Computed values

| crystal | symmetry | case | method | remark | result |
|---|---|---|---|---|---|
| TaVC2 | P-6m2 | -1% uniaxial strain along [0001] | LDA | doubtful | average v_F 4.370 10⁵ m/s |
| L12 trinickel silicide | - | - | GGA-PBEsol | - | average v_F 1.682 10⁵ m/s; Drude plasma energy ħω_p averaged over directions 1.845 eV; ρ_0λ averaged over transport directions 24.24 10⁻¹⁶ Ω m² |
| B2 cobalt aluminide | - | - | BLYP | doubtful | average v_F 2.709 10⁵ m/s |
| hcp nickel | P63/mmc | - | MS2 | doubtful | average v_F 4.053 10⁵ m/s |
| V2ReRu | Fm-3m | - | GGA-PBE | doubtful | average v_F 2.933 10⁵ m/s |
| delta-niobium mononitride | - | - | GGA-PBE | doubtful | average v_F 8.151 10⁵ m/s |
| hexagonal Bi2 Pb1 Sn1 | P-6m2 | - | rSCAN | - | average v_F 7.356 10⁵ m/s |
| hexagonal close-packed iridium | - | ε_biax = +2% in the (0001) plane, all other strains zero | AM05+SOC | doubtful | average v_F 4.411 10⁵ m/s |
| trigonal VSe2 (vanadium diselenide) | P-3m1 | - | LDA | doubtful | average v_F 3.147 10⁵ m/s |
| hexagonal Ge1 Si1 | P63/mmc | - | GGA-PBE | - | average v_F 11.71 10⁵ m/s; total energy with respect to the Cm structure 326.1 meV atom⁻¹ |
| hcp lanthanum | P63/mmc | ε_biax = +1.6% in the (0001) plane, all other strains zero | BLYP | doubtful | average v_F 3.028 10⁵ m/s |
| trigonal O1 Pt2 | P-3m1 | - | LDA | - | average v_F 2.988 10⁵ m/s |
| tetragonal Cd1 S2 Sn1 | P4mm | - | LDA | - | average v_F 3.929 10⁵ m/s |
| rhombohedral Ba1 O2 Zr1 | R3m | under uniaxial strain of -2% in the [0001] direction | GGA-PBEsol | - | average v_F 1.810 10⁵ m/s |
| MnFeCo2 | P2/m | +3% uniaxial strain along [100] | GGA-PBE | - | average v_F 2.738 10⁵ m/s; spin polarization ratio near the Fermi energy -8.94 %; maximum local spin moment 2.740 Bohr magnetons; elastic strain energy 7.477 meV atom⁻¹; uniaxial stress σ (positive in tension) 6.544 GPa |
| orthorhombic Ir1 Ru3 | Pmm2 | +1.5% biaxial strain parallel to (001) | GGA-PBE | doubtful | average v_F 5.160 10⁵ m/s |
| orthorhombic Al1 Co1 Ir1 Ti1 | Pmmm | +2% biaxial strain parallel to (010) | GGA-PBEsol | - | average v_F 3.967 10⁵ m/s |
| orthorhombic Si1 Te2 Ti1 | Pmm2 | - | LDA | doubtful | average v_F 2.180 10⁵ m/s |
| ZrN | P63/mmc | - | LDA | doubtful | average v_F 4.889 10⁵ m/s |
| rhombohedral Au1 Pd1 | R-3m | +2.4% strain along the [1-100] axis, no transverse cell relaxation | GGA-PBE | - | average v_F 4.801 10⁵ m/s; elastic strain energy 5.663 meV atom⁻¹; uniaxial stress σ (positive in tension) 4.415 GPa |
| PdInSi | I4mm | - | r²SCAN | doubtful | average v_F 9.534 10⁵ m/s |
| cubic In3 La1 | Pm-3m | - | GGA-PBE | doubtful | average v_F 5.941 10⁵ m/s |
| rock salt titanium monocarbide | - | ε_biax = +3% in the (111) plane, all other strains zero | GGA-PBEsol | doubtful | average v_F 5.142 10⁵ m/s |
| Ru2GeSi | P4/mmm | -1% biaxial strain in the (110) plane | GGA-PBE | doubtful | average v_F 7.808 10⁵ m/s |
| rhombohedral Cl1 Cu1 P1 Sc1 | R3m | with the lattice vectors of CuScAsCl | PBE+D3(BJ) | - | average v_F 2.307 10⁵ m/s; spin polarization ratio near the Fermi energy 51.96 %; maximum local spin moment 0.223 Bohr magnetons |
| SnBiBr | P3m1 | - | PBE+D3(BJ) | - | average v_F 3.746 10⁵ m/s |
| rhombohedral C1 Pb1 Se1 Sn1 | R3m | with the lattice vectors of PbSnCS | rev-vdW-DF2 | - | average v_F 3.208 10⁵ m/s |
| tetragonal C1 Ge1 Sn2 | P-4m2 | +2% biaxial strain parallel to (001) | GGA-PBE | - | average v_F 3.493 10⁵ m/s; elastic strain energy 5.084 meV atom⁻¹; direction-averaged in-plane stress σ_ip (positive for tension) 2.026 GPa |
| hexagonal ZnGeN2 (zinc germanium nitride) | P-6m2 | - | LAK | - | average v_F 3.481 10⁵ m/s |
| monoclinic Ge1 Si1 Ti2 | C2/m | +2% biaxial strain parallel to (001) | GGA-PBE | doubtful | average v_F 3.607 10⁵ m/s |
| cubic Al3 Co1 | Pm-3m | under uniaxial strain of +2.4% in the [111] direction | WC | doubtful | average v_F 5.461 10⁵ m/s |
| cubic As (arsenic) | Pm-3m | - | SCAN | - | average v_F 16.87 10⁵ m/s |